Calculated properties

## reaction Nb(CH3O)5(g) + 2 SiH3CH3(g) → NbSi2(s) + 5 HCHO(g) + 9/2 H2(g) + 2 CH4(g)
ωB97M(2) with measured sublimation enthalpies and rev-vdW-DF2's formation energy of the solid results
remark: the same calculation in ωB97M-V missed its lab check
ΔH_298K for the reaction: 5.40 eV